Relaxed structures from a DFT study of an O vacancy near the interface of orthorhombic HfO2(100) on amorphous SiO2

They can include metastable forms and reference structures, such as a clean host or a free molecule. Learned potentials proposed many of the starting structures, and made any amorphous part.

A periodic cell (Hf50O173Si37, charge +1, net moment 1 μB), relaxed in r2SCAN:
260
Lattice="11.2608 0 0 0.0512 11.2991 0 0 0 25.829" pbc="T T T"
O 9.662 8 0.025
O 11.195 10.237 0.035
O 6.722 1.104 0.083
O 2.903 6.027 0.114
O 4.965 7.641 0.22
O 9.29 1.914 0.251
O 0.381 6.803 0.302
O 7.268 8.866 0.3
O 4.893 4.175 0.376
O 2.491 10.945 0.373
Hf 2.414 1.87 0.931
Hf 9.085 4.135 0.929
Hf 1.119 4.996 0.959
Hf 3.577 9.3 1.051
Hf 11.26 8.597 1.204
Hf 6.811 10.727 1.222
Hf 5.891 2.812 1.309
Hf 4.625 5.877 1.293
Hf 10.43 0.635 1.419
Hf 8.211 7.396 1.42
O 8.756 10.733 1.74
O 4.234 1.629 1.768
O 10.877 3.713 1.822
O 6.561 6.21 1.87
O 1.879 8.45 1.859
O 0.948 1.114 2.437
O 7.662 3.347 2.384
O 2.021 3.405 2.424
O 5.317 10.076 2.358
O 3.163 5.586 2.616
O 8.865 5.601 2.572
O 4.162 7.89 2.635
O 9.896 7.927 2.567
O 6.47 1.04 2.692
O 10.994 10.219 2.669
O 0.707 6.148 2.934
O 5.271 4.049 2.989
O 7.485 8.639 3.012
O 3.02 10.705 3.032
O 9.761 1.65 3.096
Hf 4.593 0.543 3.584
Hf 0.256 2.865 3.598
Hf 7.027 5.124 3.628
Hf 2.416 7.33 3.6
Hf 9.233 9.69 3.708
Hf 5.632 8.584 3.947
Hf 7.913 1.833 3.997
Hf 3.411 4.085 3.996
Hf 10.261 6.304 4.016
Hf 1.26 10.866 3.968
O 3.476 1.989 4.449
O 10.293 4.24 4.513
O 5.79 6.52 4.472
O 1.231 8.771 4.484
O 8.051 11.082 4.518
O 0.493 1.315 5.013
O 7.256 3.579 5.029
O 5.036 10.344 4.997
O 2.727 5.831 5.092
O 9.514 8.104 5.05
O 1.66 3.565 5.212
O 8.42 5.831 5.199
O 3.909 8.08 5.232
O 10.66 10.369 5.248
O 6.133 1.324 5.292
O 4.64 4.274 5.71
O 0.157 6.535 5.729
O 6.897 8.816 5.69
O 2.433 11.072 5.725
O 9.106 2.044 5.75
Hf 2.274 1.821 6.261
Hf 9.049 4.096 6.273
Hf 4.536 6.351 6.255
Hf 0.055 8.63 6.251
Hf 6.802 10.882 6.26
Hf 10.305 0.657 6.595
Hf 5.812 2.893 6.642
Hf 1.339 5.138 6.645
Hf 8.067 7.426 6.579
Hf 3.618 9.665 6.594
O 6.374 6.229 7.107
O 1.893 8.537 7.119
O 4.085 1.763 7.178
O 10.871 3.981 7.164
O 8.618 10.815 7.154
O 0.809 1.166 7.597
O 9.844 7.96 7.628
O 5.367 10.233 7.631
O 7.581 3.454 7.696
O 3.123 5.666 7.674
O 8.725 5.688 7.823
O 4.244 7.967 7.839
O 10.98 10.203 7.804
O 6.47 1.181 7.944
O 1.953 3.407 7.932
O 0.74 6.261 8.347
O 7.476 8.551 8.335
O 9.709 1.766 8.423
O 5.208 3.96 8.426
O 3.038 10.797 8.372
Hf 4.687 0.669 8.937
Hf 0.148 2.903 8.934
Hf 6.891 5.225 8.889
Hf 2.472 7.428 8.855
Hf 9.163 9.736 8.854
Hf 1.191 10.83 9.14
Hf 10.143 6.43 9.162
Hf 7.865 1.946 9.323
Hf 3.384 4.053 9.336
Hf 5.654 8.697 9.267
O 1.187 8.766 9.645
O 5.644 6.597 9.684
O 10.246 4.356 9.824
O 8.184 11.24 9.928
O 3.465 1.974 9.976
O 0.565 1.257 10.131
O 2.684 5.844 10.245
O 9.529 8.168 10.215
O 5.109 10.456 10.225
O 10.629 10.376 10.338
O 7.236 3.729 10.397
O 8.346 5.981 10.386
O 3.832 8.196 10.516
O 6.111 1.482 10.597
O 1.566 3.563 10.655
O 11.226 6.57 11.012
O 6.933 8.941 10.959
O 9.078 2.232 11.145
O 4.585 4.316 11.055
O 2.22 10.861 11.114
Hf 4.407 6.411 11.425
Hf 0.095 8.666 11.403
Hf 2.119 1.604 11.513
Hf 8.983 4.286 11.469
Hf 6.686 10.957 11.63
Hf 9.943 0.457 11.662
Hf 8.172 7.567 11.816
Hf 1.194 5.298 11.864
Hf 5.84 3.065 12.082
O 6.327 6.361 12.157
O 1.774 8.238 12.293
Hf 3.302 9.499 12.258
O 10.777 4.029 12.535
O 8.424 11.063 12.552
O 0.238 1.53 12.68
O 2.966 5.847 12.831
O 3.441 1.095 12.942
O 9.842 8.185 12.863
O 10.954 10.325 12.91
O 8.729 5.815 12.986
O 5.117 10.388 13.023
O 6.06 1.289 13.11
O 7.406 3.803 13.206
O 4.566 7.758 13.153
O 1.838 3.33 13.359
Si 0.225 2.927 13.473
O 7.248 8.274 13.54
O 4.515 3.479 13.602
Si 6.047 7.246 13.558
Si 4.746 0.538 13.732
O 0.764 5.91 13.798
Si 10.285 9.296 13.975
Si 7.723 5.16 14.089
O 2.663 9.93 14.126
Si 2.249 6.205 14.325
Si 3.149 3.59 14.417
O 6.425 6.024 14.616
O 0.268 8.762 14.848
O 10.85 2.809 14.928
O 9.136 9.61 15.082
O 2.888 4.984 15.192
O 2.5 7.531 15.203
Si 1.846 9.024 15.162
O 4.712 0.662 15.364
O 8.611 4.955 15.463
O 2.9 2.47 15.572
O 8.991 1.211 16.028
O 0.207 0.521 16.074
Si 10.492 1.795 16.131
Si 4.154 1.833 16.354
O 5.252 3.051 16.523
Si 9.503 5.796 16.484
O 9.366 7.36 16.474
Si 9.167 8.99 16.576
O 1.756 9.74 16.646
O 10.992 5.191 16.731
Si 7.913 1.18 17.246
Si 0.491 10.613 17.151
O 7.757 9.174 17.386
O 10.41 9.677 17.359
O 10.565 2.694 17.508
O 7.664 2.768 17.554
Si 6.208 3.428 17.765
O 3.732 1.398 17.869
Si 10.653 4.209 17.988
O 6.494 5.013 18.018
O 9.111 5.12 18.123
O 0.639 0.151 18.526
O 8.577 0.516 18.565
Si 7.198 8.69 18.85
Si 7.662 5.58 18.986
O 7.773 7.169 19.017
O 5.592 2.749 19.089
O 5.596 8.628 19.127
Si 4.315 1.787 19.347
O 0.211 4.318 19.332
O 1.087 6.78 19.604
O 1.188 9.431 19.865
O 7.787 9.715 19.952
Si 0.456 10.847 20.006
Si 8.668 11.075 20.002
O 4.799 0.44 20.075
Si 0.975 5.34 20.341
O 10.165 10.642 20.348
O 3.373 2.555 20.424
O 7.584 4.945 20.446
O 3.271 8.015 20.363
Si 1.662 8.043 20.464
Si 4.812 8.423 20.556
O 2.46 4.892 20.726
O 1.022 0.496 21.134
O 8.107 0.81 21.119
O 5.021 4.496 21.076
Si 3.551 3.895 21.357
O 5.567 7.253 21.365
Si 6.535 4.503 21.64
O 4.924 9.682 21.553
Si 4.769 11.272 21.634
O 0.121 5.47 21.7
O 0.988 7.925 21.938
O 6.99 3.03 22.061
O 3.333 0.367 22.313
Si 7.275 1.472 22.319
Si 1.772 0.663 22.544
O 5.899 0.656 22.494
Si 0.443 6.642 22.794
O 6.551 5.528 22.9
Si 5.62 6.87 22.943
O 3.414 3.742 22.971
O 1.498 2.152 23.111
O 4.159 6.674 23.59
O 1.291 10.895 23.648
O 8.14 1.417 23.692
O 10.371 6.818 23.67
O 1.67 6.277 23.755
O 6.325 8.078 23.784
Si 2.582 2.898 24.104
Si 2.883 6.968 24.6
O 3.391 1.796 24.941
O 2.723 8.498 25.091
Si 7.93 1.939 25.192
Si 5.924 8.651 25.231
Si 1.178 11.079 25.234
Si 10.166 6.463 25.257
O 1.9 3.609 25.455
O 10.661 4.819 25.495
O 5.239 10.086 25.547
O 7.446 3.44 25.553
O 0.616 1.252 25.735
O 8.614 5.913 25.797

A periodic cell (Hf50O173Si37), relaxed in r2SCAN:
260
Lattice="11.2608 0 0 0.0512 11.2991 0 0 0 25.829" pbc="T T T"
O 9.659 8.003 0.023
O 11.196 10.241 0.03
O 6.725 1.107 0.074
O 2.899 6.028 0.123
O 9.287 1.917 0.249
O 4.961 7.647 0.229
O 0.373 6.801 0.309
O 7.264 8.867 0.304
O 4.892 4.177 0.379
O 2.49 10.946 0.373
Hf 2.415 1.871 0.927
Hf 9.083 4.135 0.926
Hf 1.114 4.991 0.95
Hf 3.575 9.3 1.051
Hf 11.26 8.601 1.199
Hf 6.81 10.733 1.215
Hf 5.894 2.812 1.304
Hf 4.624 5.879 1.294
Hf 10.43 0.638 1.414
Hf 8.212 7.398 1.419
O 8.755 10.733 1.734
O 4.235 1.63 1.767
O 10.875 3.711 1.82
O 6.562 6.21 1.867
O 1.875 8.452 1.863
O 0.947 1.115 2.437
O 7.663 3.349 2.382
O 2.021 3.41 2.42
O 5.322 10.079 2.36
O 3.174 5.59 2.627
O 8.865 5.603 2.571
O 4.159 7.896 2.638
O 9.899 7.927 2.565
O 6.472 1.043 2.686
O 10.993 10.221 2.665
O 0.71 6.143 2.938
O 5.274 4.045 2.99
O 7.488 8.633 3.015
O 3.02 10.707 3.031
O 9.76 1.649 3.093
Hf 4.595 0.545 3.583
Hf 0.256 2.865 3.596
Hf 7.027 5.125 3.628
Hf 2.415 7.331 3.602
Hf 9.233 9.689 3.707
Hf 5.632 8.586 3.948
Hf 7.913 1.834 3.995
Hf 3.412 4.086 3.999
Hf 10.262 6.304 4.015
Hf 1.26 10.866 3.967
O 3.472 1.988 4.446
O 10.291 4.238 4.511
O 5.789 6.52 4.469
O 1.229 8.772 4.484
O 8.047 11.081 4.511
O 0.491 1.315 5.012
O 7.255 3.579 5.027
O 9.514 8.104 5.048
O 5.033 10.344 4.996
O 2.725 5.832 5.095
O 1.659 3.564 5.21
O 8.421 5.83 5.198
O 3.909 8.08 5.231
O 10.659 10.369 5.245
O 6.129 1.325 5.282
O 9.104 2.042 5.747
O 4.639 4.274 5.707
O 0.156 6.534 5.728
O 6.895 8.815 5.689
O 2.429 11.072 5.723
Hf 2.272 1.821 6.262
Hf 9.047 4.095 6.275
Hf 4.534 6.352 6.259
Hf 0.052 8.63 6.254
Hf 6.799 10.884 6.26
Hf 10.303 0.656 6.597
Hf 5.811 2.893 6.642
Hf 1.338 5.138 6.649
Hf 8.066 7.424 6.581
Hf 3.615 9.665 6.596
O 6.374 6.224 7.102
O 1.892 8.534 7.116
O 8.619 10.808 7.144
O 4.083 1.76 7.172
O 10.869 3.979 7.162
O 0.81 1.164 7.597
O 9.843 7.956 7.625
O 5.366 10.232 7.628
O 7.581 3.452 7.692
O 3.122 5.665 7.673
O 8.724 5.685 7.823
O 4.242 7.965 7.833
O 10.977 10.203 7.804
O 6.469 1.181 7.93
O 1.948 3.407 7.931
O 0.738 6.258 8.345
O 7.474 8.546 8.328
O 9.708 1.764 8.417
O 5.206 3.954 8.421
O 3.035 10.794 8.369
Hf 4.688 0.672 8.938
Hf 0.147 2.9 8.938
Hf 6.891 5.221 8.895
Hf 2.471 7.427 8.86
Hf 9.158 9.734 8.856
Hf 1.189 10.829 9.146
Hf 10.142 6.425 9.168
Hf 7.862 1.942 9.324
Hf 3.383 4.048 9.342
Hf 5.652 8.694 9.267
O 1.178 8.764 9.637
O 5.641 6.594 9.675
O 10.247 4.35 9.826
O 8.161 11.232 9.9
O 3.455 1.97 9.967
O 0.557 1.258 10.133
O 2.679 5.841 10.242
O 9.529 8.164 10.209
O 5.102 10.453 10.218
O 10.621 10.377 10.338
O 7.239 3.725 10.392
O 8.348 5.974 10.386
O 3.831 8.193 10.503
O 6.103 1.482 10.578
O 1.571 3.559 10.663
O 6.931 8.936 10.947
O 4.588 4.317 11.043
O 11.223 6.562 11.015
O 9.075 2.221 11.142
O 2.207 10.858 11.11
Hf 4.398 6.409 11.425
Hf 0.093 8.663 11.407
Hf 2.113 1.606 11.527
Hf 8.983 4.278 11.482
Hf 6.683 10.956 11.622
Hf 9.959 0.456 11.677
Hf 8.169 7.563 11.818
Hf 1.186 5.289 11.882
Hf 5.835 3.065 12.093
O 6.32 6.361 12.145
O 1.78 8.229 12.271
Hf 3.3 9.504 12.261
O 10.781 4.014 12.543
O 8.427 11.044 12.524
O 0.246 1.526 12.683
O 2.964 5.844 12.83
O 3.456 1.082 12.915
O 9.838 8.183 12.854
O 10.957 10.313 12.908
O 8.722 5.811 12.985
O 5.123 10.38 13.01
O 6.064 1.281 13.086
O 4.563 7.756 13.145
O 7.406 3.804 13.198
O 1.833 3.314 13.395
Si 0.214 2.913 13.511
O 7.243 8.27 13.528
O 4.506 3.48 13.584
Si 6.043 7.24 13.553
Si 4.756 0.53 13.73
O 0.768 5.908 13.803
Si 10.284 9.286 13.981
Si 7.725 5.153 14.103
O 2.653 9.924 14.111
Si 2.255 6.201 14.333
Si 3.161 3.574 14.447
O 6.418 6.017 14.603
O 0.274 8.732 14.823
O 10.796 2.778 14.933
O 9.14 9.6 15.079
O 2.9 4.984 15.194
O 2.508 7.535 15.198
Si 1.838 9.025 15.162
O 4.71 0.649 15.34
O 8.608 4.958 15.467
O 2.967 2.46 15.598
O 8.87 1.24 16.02
O 0.109 0.504 16.069
Si 10.359 1.77 16.149
Si 4.25 1.83 16.377
O 9.374 7.353 16.445
O 5.291 3.095 16.526
Si 9.499 5.791 16.503
Si 9.158 8.982 16.579
O 1.734 9.762 16.625
O 10.983 5.169 16.731
Si 0.454 10.622 17.144
Si 7.676 1.102 17.243
O 7.747 9.124 17.373
O 10.415 9.634 17.365
O 10.575 2.676 17.51
O 7.742 2.806 17.63
Si 6.283 3.425 17.773
O 3.769 1.408 17.879
Si 10.632 4.181 17.988
O 6.5 5.044 18.02
O 9.12 5.154 18.137
O 0.643 0.138 18.522
O 8.684 0.559 18.525
Si 7.207 8.711 18.858
Si 7.659 5.597 18.993
O 5.586 2.827 19.11
O 7.777 7.187 19.068
O 5.6 8.636 19.138
Si 4.362 1.809 19.345
O 0.195 4.313 19.334
O 1.083 6.775 19.609
O 1.181 9.424 19.875
O 7.799 9.761 19.927
Si 8.694 11.129 19.936
Si 0.45 10.846 20.002
O 4.837 0.467 20.095
Si 0.963 5.329 20.334
O 3.393 2.55 20.436
O 3.272 8.01 20.36
O 10.171 10.656 20.381
O 7.585 4.954 20.458
Si 1.664 8.039 20.461
Si 4.811 8.432 20.554
O 2.445 4.882 20.732
O 1.057 0.487 21.122
O 8.118 0.835 21.097
O 5.009 4.531 21.101
Si 3.552 3.894 21.352
O 5.56 7.263 21.376
Si 6.532 4.508 21.637
O 4.905 9.688 21.559
Si 4.79 11.282 21.64
O 0.115 5.466 21.703
O 1.005 7.915 21.947
O 6.963 3.032 22.076
O 3.36 0.384 22.339
Si 7.289 1.474 22.297
O 5.928 0.636 22.516
Si 1.792 0.659 22.533
Si 0.446 6.635 22.79
O 6.554 5.532 22.908
Si 5.619 6.868 22.943
O 3.408 3.746 22.974
O 1.498 2.141 23.118
O 4.159 6.674 23.605
O 1.303 10.892 23.644
O 8.156 1.434 23.681
O 10.375 6.82 23.671
O 1.662 6.267 23.769
O 6.322 8.075 23.792
Si 2.582 2.896 24.097
Si 2.879 6.964 24.602
O 3.395 1.804 24.948
O 2.716 8.494 25.1
Si 7.932 1.943 25.177
Si 5.92 8.652 25.232
Si 1.181 11.081 25.225
Si 10.165 6.465 25.254
O 1.896 3.607 25.453
O 10.658 4.818 25.492
O 7.445 3.443 25.555
O 5.236 10.088 25.55
O 0.617 1.253 25.734
O 8.614 5.915 25.797

A periodic cell (Hf50O173Si37), relaxed in r2SCAN:
260
Lattice="11.2608 0 0 0.0512 11.2991 0 0 0 25.829" pbc="T T T"
O 9.634 8.011 0.026
O 11.166 10.247 0.031
O 6.698 1.112 0.124
O 2.862 6.039 0.134
O 4.922 7.664 0.205
O 9.264 1.937 0.29
O 0.331 6.791 0.323
O 7.23 8.863 0.281
O 4.836 4.157 0.422
O 2.454 10.95 0.385
Hf 2.406 1.871 0.924
Hf 1.083 4.978 0.931
Hf 9.068 4.145 0.952
Hf 3.548 9.322 1.08
Hf 11.253 8.603 1.19
Hf 6.806 10.723 1.234
Hf 4.609 5.901 1.27
Hf 10.424 0.64 1.423
Hf 5.875 2.817 1.352
Hf 8.193 7.407 1.417
O 8.754 10.728 1.737
O 4.224 1.609 1.765
O 10.866 3.712 1.829
O 6.545 6.202 1.869
O 1.858 8.444 1.884
O 0.954 1.115 2.435
O 7.676 3.343 2.416
O 2.023 3.422 2.41
O 5.325 10.074 2.38
O 8.858 5.612 2.575
O 4.157 7.903 2.638
O 9.899 7.924 2.561
O 6.469 1.039 2.709
O 3.224 5.591 2.652
O 10.998 10.219 2.667
O 0.727 6.128 2.942
O 5.297 3.998 3.039
O 7.488 8.642 3.007
O 3.025 10.688 3.016
O 9.771 1.641 3.108
Hf 4.6 0.534 3.589
Hf 0.272 2.864 3.597
Hf 7.033 5.118 3.64
Hf 2.421 7.32 3.605
Hf 9.247 9.683 3.709
Hf 7.924 1.833 4.008
Hf 3.425 4.081 4.006
Hf 10.275 6.301 4.011
Hf 5.637 8.58 3.954
Hf 1.268 10.861 3.967
O 3.481 1.98 4.442
O 10.302 4.236 4.508
O 5.801 6.516 4.473
O 1.247 8.768 4.492
O 8.067 11.076 4.516
O 0.512 1.31 5.006
O 7.274 3.58 5.049
O 9.533 8.101 5.048
O 5.05 10.34 5.003
O 2.741 5.828 5.107
O 1.673 3.56 5.202
O 8.438 5.828 5.198
O 3.926 8.073 5.236
O 10.678 10.363 5.244
O 6.152 1.318 5.293
O 4.652 4.265 5.718
O 0.173 6.527 5.725
O 6.916 8.808 5.686
O 2.456 11.063 5.712
O 9.125 2.039 5.754
Hf 2.301 1.817 6.258
Hf 9.075 4.094 6.277
Hf 4.56 6.346 6.262
Hf 0.078 8.623 6.252
Hf 6.83 10.877 6.261
Hf 10.329 0.652 6.595
Hf 5.843 2.89 6.645
Hf 1.365 5.134 6.646
Hf 8.09 7.421 6.581
Hf 3.644 9.662 6.596
O 6.403 6.216 7.1
O 1.918 8.535 7.121
O 8.647 10.798 7.149
O 4.119 1.746 7.167
O 10.903 3.97 7.155
O 0.84 1.15 7.574
O 9.873 7.947 7.625
O 5.402 10.221 7.63
O 7.62 3.443 7.7
O 3.155 5.656 7.678
O 8.755 5.682 7.817
O 4.274 7.96 7.834
O 11.007 10.191 7.798
O 6.514 1.17 7.932
O 1.995 3.392 7.904
O 0.774 6.25 8.342
O 7.507 8.539 8.329
O 9.749 1.747 8.42
O 5.248 3.948 8.417
O 3.077 10.789 8.365
Hf 4.739 0.658 8.927
Hf 0.194 2.892 8.927
Hf 6.931 5.214 8.89
Hf 2.509 7.422 8.858
Hf 9.198 9.72 8.856
Hf 1.23 10.802 9.128
Hf 10.177 6.416 9.165
Hf 7.91 1.937 9.324
Hf 3.421 4.045 9.327
Hf 5.687 8.688 9.273
O 1.214 8.746 9.64
O 5.68 6.587 9.669
O 10.275 4.341 9.806
O 8.229 11.226 9.925
O 3.524 1.965 9.959
O 0.643 1.237 10.087
O 2.728 5.837 10.236
O 9.567 8.158 10.212
O 5.151 10.451 10.22
O 10.672 10.364 10.333
O 7.282 3.72 10.388
O 8.386 5.968 10.382
O 3.874 8.19 10.513
O 6.16 1.47 10.577
O 1.604 3.552 10.592
O 4.634 4.303 11.037
O 11.267 6.559 11.002
O 6.973 8.925 10.95
O 9.114 2.212 11.143
O 2.261 10.823 11.106
Hf 4.452 6.403 11.417
Hf 0.135 8.655 11.413
Hf 2.191 1.563 11.483
Hf 9.02 4.277 11.48
Hf 6.724 10.939 11.626
Hf 9.972 0.428 11.66
Hf 1.249 5.283 11.828
Hf 8.215 7.548 11.825
Hf 5.907 3.057 12.073
O 6.367 6.349 12.137
O 1.821 8.22 12.286
Hf 3.342 9.488 12.306
O 10.841 3.997 12.477
O 8.457 11.037 12.549
O 0.312 1.492 12.591
O 3.024 5.817 12.811
O 3.492 1.011 12.929
O 9.886 8.164 12.856
O 10.982 10.3 12.914
O 8.77 5.795 12.984
O 5.189 10.358 13.045
O 6.111 1.27 13.079
O 4.61 7.741 13.144
O 1.947 3.285 13.218
O 7.467 3.794 13.197
Si 0.331 2.894 13.373
O 7.286 8.25 13.533
O 4.58 3.429 13.573
Si 6.09 7.215 13.553
Si 4.816 0.518 13.74
O 0.815 5.845 13.758
Si 10.324 9.263 13.992
Si 7.796 5.138 14.132
O 2.721 9.859 14.181
Si 2.293 6.127 14.306
Si 3.198 3.516 14.361
O 6.456 5.992 14.595
O 11.106 2.734 14.849
O 0.321 8.707 14.825
O 9.17 9.581 15.081
O 2.916 4.89 15.152
O 2.552 7.439 15.19
Si 1.89 8.925 15.19
O 4.805 0.677 15.367
O 2.912 2.363 15.467
O 8.638 4.955 15.497
O 0.389 0.275 15.913
Si 11.072 1.759 16.133
Si 4.161 1.828 16.343
O 9.439 7.322 16.432
O 9.494 1.599 16.459
O 5.139 3.129 16.541
Si 9.151 8.919 16.573
Si 9.378 5.738 16.724
O 1.784 9.529 16.717
O 10.779 4.974 17.009
Si 0.52 10.465 17.123
O 0.553 2.594 17.311
O 7.569 3.083 17.412
O 7.718 9.134 17.351
O 10.383 9.644 17.355
O 3.736 1.363 17.845
Si 8.912 2.302 17.812
Si 6.091 3.569 17.777
Si 10.838 3.688 18.042
O 6.123 5.155 18.161
O 8.673 5.508 18.164
O 0.65 0.064 18.469
O 8.492 1.053 18.749
Si 7.034 8.898 18.829
Si 7.357 5.807 19.032
O 5.597 2.726 19.067
O 5.414 8.913 19.11
Si 4.298 1.801 19.321
O 7.4 7.393 19.272
O 0.226 4.126 19.45
O 1.002 6.695 19.613
O 0.843 9.304 19.834
O 7.626 10.056 19.787
Si 8.524 0.046 19.993
Si 0.351 10.816 19.951
O 4.763 0.482 20.108
O 3.113 8.189 20.291
O 10.051 10.811 20.278
O 3.315 2.589 20.354
Si 0.898 5.255 20.361
Si 1.518 8.001 20.431
O 7.431 5.061 20.463
Si 4.659 8.566 20.523
O 2.408 4.93 20.799
O 1.01 0.389 21.096
O 4.948 4.495 21.096
O 8.073 0.908 21.258
Si 3.487 3.887 21.344
O 5.361 7.34 21.317
O 4.807 9.753 21.614
Si 4.662 0.05 21.669
Si 6.451 4.585 21.664
O 0.055 5.42 21.736
O 0.949 7.875 21.951
O 6.943 3.144 22.17
O 3.28 0.474 22.334
Si 7.2 1.579 22.397
Si 1.701 0.654 22.518
O 5.824 0.752 22.543
Si 0.384 6.603 22.798
O 6.423 5.647 22.897
Si 5.484 6.974 22.892
O 3.353 3.688 22.959
O 1.385 2.136 23.096
O 4.048 6.748 23.587
O 1.257 10.886 23.644
O 10.311 6.814 23.675
O 6.208 8.175 23.736
O 8.088 1.471 23.751
O 1.582 6.262 23.812
Si 2.498 2.865 24.075
Si 2.795 6.992 24.621
O 3.31 1.767 24.918
O 2.628 8.514 25.139
Si 7.897 1.964 25.247
Si 5.872 8.686 25.218
Si 1.153 11.084 25.228
Si 10.126 6.465 25.258
O 1.858 3.603 25.435
O 10.623 4.812 25.492
O 7.403 3.46 25.616
O 5.198 10.117 25.581
O 0.588 1.256 25.737
O 8.585 5.917 25.807
